Calculations on the Y–Nb complex (YHf–NbHf) in monoclinic HfO2 (space group P21/c, No. 14) with HSE06 yield a pairing energy (EF = Ev + Eg/2, isolated defects minus complex) of 0.34 eV, a pairing energy (n-type limit, EF = Ec, isolated defects minus complex) of -0.17 eV and a pairing energy (neutral defects, isolated defects minus complex) of 3.63 eV. Calculations on Hf on Zr's site next to La on Zr's site in monoclinic ZrO2 (space group P21/c) with PBE0 (remark: the host may rearrange around La_Zr(+2)) yield a pairing energy ((Hf_Zr–La_Zr)^{+2} formed from Hf_Zr^{0} + La_Zr^{+2}, isolated defects minus complex) of 0.02 eV.